First-principles data

r2SCAN gives Pb<sub>2</sub>AlSbO<sub>6</sub> (space group #160) an effective mass of electrons of 0.37 m_0.
r2SCAN gives CuGa2Si2As5 (space group C2) an effective mass of electrons of 0.18 m_0.
r²SCAN+rVV10 gives Ag<sub>3</sub>Hg<sub>2</sub>Ga<sub>3</sub>Se<sub>8</sub> (space group #3) an effective mass of electrons of 0.16 m_0.
r2SCAN gives Sr<sub>2</sub>ZnWO<sub>6</sub> (space group #87) an effective mass of electrons of 2.01 m_0.
r2SCAN predicts that Lu3Ag2AuO6 (space group C2/m) has an effective mass of electrons of 0.62 m_0.
r²SCAN+rVV10 predicts that SrBe2N2 (space group I4/mcm) has an effective mass of electrons of 0.42 m_0.
r2SCAN predicts that nordenskiöldine (CaSn(BO<sub>3</sub>)<sub>2</sub>) has an effective mass of electrons of 0.71 m_0.
r2SCAN predicts that Tl<sub>2</sub>CdO<sub>2</sub> (space group #164) has an effective mass of electrons of 0.22 m_0.
r2SCAN predicts that ordered W<sub>0.5</sub>Mo<sub>0.5</sub>Te<sub>2</sub> (space group #187) has an effective mass of electrons of 0.50 m_0.
r2SCAN gives HgInAlS<sub>4</sub> (space group #82) an effective mass of electrons of 0.23 m_0.
r2SCAN gives KBaBi (space group #62) an effective mass of electrons of 0.34 m_0.
r²SCAN+rVV10 predicts that SrThN<sub>2</sub> (space group #166) has an effective mass of electrons of 0.45 m_0.
r²SCAN+D4 gives CdAs<sub>2</sub> (space group #98) an effective mass of electrons of 0.22 m_0. As measured, it has an electron mass of 0.2 m_e.
r2SCAN gives KLiAl2Sb2 (space group P3m1) an effective mass of electrons of 0.35 m_0.
r²SCAN+rVV10 predicts that CsZnP (space group P4/nmm) has an effective mass of electrons of 0.27 m_0.
r2SCAN gives HgCdI4 (space group P-4m2) an effective mass of electrons of 0.30 m_0.
r²SCAN+rVV10 predicts that HfZrSe2S4 (space group Pm) has an effective mass of electrons of 0.28 m_0.
r²SCAN+rVV10 predicts that Rb2Sn2O3 (space group Pmmn) has an effective mass of electrons of 0.48 m_0.
r2SCAN gives RbTlBi<sub>2</sub>S<sub>4</sub> (space group #166) an effective mass of electrons of 0.27 m_0.
r2SCAN predicts that Li<sub>3</sub>VSe<sub>4</sub> (space group #215) has an effective mass of electrons of 2.59 m_0.
r2SCAN gives LaI<sub>3</sub> (space group #63) an effective mass of electrons of 1.11 m_0.
r2SCAN gives Na<sub>2</sub>Cu<sub>2</sub>ZrS<sub>4</sub> (space group #12) an effective mass of electrons of 0.52 m_0.
r2SCAN predicts that Sr4CaAu2O8 (space group I4/mmm) has an effective mass of electrons of 0.61 m_0.
r2SCAN predicts that Cs<sub>2</sub>Tl<sub>2</sub>V<sub>2</sub>O<sub>7</sub> (space group #166) has an effective mass of electrons of 1.75 m_0.
r2SCAN gives NbW<sub>2</sub>HSe<sub>6</sub> (space group #8) an effective mass of electrons of 0.66 m_0.
r2SCAN gives Li<sub>2</sub>O<sub>2</sub> (space group #189) an effective mass of electrons of 0.80 m_0.
r2SCAN gives ordered Mg<sub>2.5</sub>Cd<sub>0.5</sub>TeO<sub>6</sub> (space group #1) an effective mass of electrons of 0.40 m_0.
r2SCAN predicts that BaCuSbSe<sub>3</sub> (space group #11) has an effective mass of electrons of 0.33 m_0.
r2SCAN gives Lu<sub>2</sub>Br<sub>2</sub>Cl (space group #12) an effective mass of electrons of 1.77 m_0.
r²SCAN+rVV10 predicts that layered antiperovskite Na<sub>4</sub>OI<sub>2</sub> has an effective mass of electrons of 0.30 m_0.
r2SCAN predicts that RbMgBO<sub>3</sub> (space group #198) has an effective mass of electrons of 0.52 m_0.
r²SCAN+rVV10 gives Tl<sub>2</sub>HfSnSe<sub>4</sub> (space group #15) an effective mass of electrons of 0.30 m_0.